{"formula": "rock-salt scandium monoantimonide", "xc": "GGA-PBEsol", "elastic constant C44 [GPa]": 23.96, "νH": 0.275, "longitudinal wave speed cL in a polycrystal [km/s]": 4.666, "polycrystalline transverse sound velocity [km/s]": 2.600, "elastic Debye temperature θD [K]": 296.8}
{"formula": "Ni3Sn2P2", "sg": "R-3m", "xc": "PET-MAD-S 1.6 (machine-learned potential)", "modulus of rigidity (Hill average) [GPa]": 35.53, "Hill-averaged Young's modulus [GPa]": 95.30, "elastic constant C11 [GPa]": 135.7, "elastic constant C12 [GPa]": 78.02, "elastic constant C13 [GPa]": 75.66, "elastic constant C33 [GPa]": 173.6}